PBE gives C1 N1 Nb2 [P4/nmm, #129] (+1.5% axial strain in the [001] direction) a lattice constant a of 3.134 Å, a lattice constant c of 9.085 Å, a density of 7.882 g/cm³, a mean distance to the nearest neighbour of 2.213 Å, a shortest distance from N to its first shell of neighbours of 2.218 Å and a longest distance from N to its first shell of neighbours of 2.333 Å.
MACE-MPA-0 (machine-learned potential) gives anatase HfO2 [I41/amd] a lowest optical phonon at the zone centre (negative if imaginary) of 98.40 cm⁻¹.
PBE+D3(BJ) predicts that Se6 Sn2 V1 [P-3m1, #164] (applied [1-100]–[0001] shear of +1.12%) has a density of states within about 0.2 eV of the Fermi level of 0.365 states/eV per atom, a spin polarisation near the Fermi level of 69.04 %, a largest spin moment on one atom of 1.450 μB, an energy relative to the unstrained cell of 0.109 meV/atom and a shear stress of 0.132 GPa.
PET-MAD-S 1.6 (machine-learned potential) gives Ca2 Fe1 Mo1 O6 [P21/c, #14] (+3% biaxial strain in (010), no Poisson relaxation) an energy relative to the unstrained cell of 23.61 meV/atom and a mean in-plane stress, positive in tension of 10.82 GPa.